{"compound": "Lu₂N₇P₃", "space_group": "P4̄2₁m, no. 113", "method": "HSEsol", "formation energy from the elements [eV atom⁻¹]": -1.33}
{"compound": "Bi₄Cs₅LaTe₁₀", "space_group": "Cmcm, no. 63", "method": "r²SCAN+rVV10", "formation energy from the elements [eV atom⁻¹]": -0.94}
{"compound": "B₁₀Hf₇N₂", "space_group": "P6̄m2, no. 187", "method": "r2SCAN", "formation energy from the elements [eV atom⁻¹]": -1.23}
{"compound": "Ba8Hf3Ta4O24", "space_group": "P-3m1", "method": "r2SCAN", "formation energy from the elements [eV atom⁻¹]": -3.45}
{"compound": "B₄Hg₄Ti₃", "space_group": "P3̄m1, no. 164", "method": "r²SCAN+rVV10", "formation energy from the elements [eV atom⁻¹]": -0.61}
{"compound": "BaSrBe4N4", "space_group": "P4/mmm", "method": "r²SCAN+rVV10", "formation energy from the elements [eV atom⁻¹]": -1.17}
{"compound": "Ba₂GePd₃", "space_group": "R3̄m, no. 166", "method": "r2SCAN", "formation energy from the elements [eV atom⁻¹]": -0.59}
{"compound": "As₂₀CaMg₉Si₁₀", "space_group": "I4̄, no. 82", "method": "r2SCAN", "formation energy from the elements [eV atom⁻¹]": -0.43}
{"compound": "Ca₄Cd₃Hf₈O₂₄Zn", "space_group": "P1̄, no. 2", "method": "r2SCAN", "formation energy from the elements [eV atom⁻¹]": -3.20}
{"compound": "La₂N₄ThY", "space_group": "R3̄m, no. 166", "method": "PBEsol", "formation energy from the elements [eV atom⁻¹]": -1.59}
{"compound": "sulvanite-type copper niobium sulfide", "system": "spin-restricted", "method": "HSE06", "formation energy from the elements [eV atom⁻¹]": -0.74}
{"compound": "columbite-type zinc metavanadate", "method": "r²SCAN+rVV10", "formation energy from the elements [eV atom⁻¹]": -2.38}
{"compound": "CrIn₃₆Mg₃N₄₀", "space_group": "Pm, no. 6", "system": "spin-restricted", "method": "r2SCAN", "formation energy from the elements [eV atom⁻¹]": -0.14}
{"compound": "MoP₄Si₂", "space_group": "R3m, no. 160", "method": "r2SCAN", "formation energy from the elements [eV atom⁻¹]": -0.35}
{"compound": "TiGeF6", "space_group": "P1", "method": "r2SCAN", "formation energy from the elements [eV atom⁻¹]": -3.10}
{"compound": "CrGdSc₂₂Se₂₄Te₁₂", "space_group": "Pm, no. 6", "method": "r²SCAN+rVV10", "formation energy from the elements [eV atom⁻¹]": -1.72}
{"compound": "Sr4TcO6", "space_group": "R-3c", "method": "r2SCAN", "formation energy from the elements [eV atom⁻¹]": -2.73}
{"compound": "L12 GeMn₃", "method": "r2SCAN", "formation energy from the elements [eV atom⁻¹]": -0.13}
{"compound": "KTe₂Y", "space_group": "R3̄m, no. 166", "method": "r²SCAN+rVV10", "formation energy from the elements [eV atom⁻¹]": -1.67}
{"compound": "smithsonite (zinc carbonate)", "space_group": "R3̄c, no. 167", "method": "HSE06", "formation energy from the elements [eV atom⁻¹]": -1.51, "expt.": "formation enthalpy -194.2 kcal/mol (298 K)"}
{"compound": "Li₂Mo₁₆O₅₆RuZn₅", "space_group": "P1, no. 1", "method": "r2SCAN", "formation energy from the elements [eV atom⁻¹]": -1.95}
{"compound": "O₆RbThTi₂", "space_group": "Pm3̄m, no. 221", "method": "r2SCAN", "formation energy from the elements [eV atom⁻¹]": -3.27}
{"compound": "Mg₁₁O₄₈RuW₁₂", "space_group": "P2, no. 3", "system": "spin-restricted", "method": "r²SCANh", "formation energy from the elements [eV atom⁻¹]": -2.56}
{"compound": "F₄₈SbSn₈Ti₇", "space_group": "P4/mmm, no. 123", "method": "r2SCAN", "formation energy from the elements [eV atom⁻¹]": -3.06}
{"compound": "TiWO5", "space_group": "P21", "method": "PBEsol", "formation energy from the elements [eV atom⁻¹]": -2.48}
{"compound": "ZnAs2O4", "space_group": "P42/mbc", "method": "HSE06", "formation energy from the elements [eV atom⁻¹]": -1.29}
{"compound": "pyrochlore-type scandium disilicate", "method": "HSE06", "formation energy from the elements [eV atom⁻¹]": -3.24}
{"compound": "CrO₃Rh", "space_group": "R3̄, no. 148", "method": "r²SCAN+U", "formation energy from the elements [eV atom⁻¹]": -1.64}
{"compound": "AlCPa₂", "space_group": "P6₃/mmc, no. 194", "method": "r2SCAN", "formation energy from the elements [eV atom⁻¹]": -0.23}
{"compound": "BaIrSn₃", "space_group": "I4mm, no. 107", "method": "r2SCAN", "formation energy from the elements [eV atom⁻¹]": -0.58}
{"compound": "NiPt₂Sr₅Zn₂", "space_group": "Cmcm, no. 63", "method": "r2SCAN", "formation energy from the elements [eV atom⁻¹]": -0.48}
{"compound": "Y3IrO", "space_group": "Cmcm", "method": "r2SCAN", "formation energy from the elements [eV atom⁻¹]": -1.68}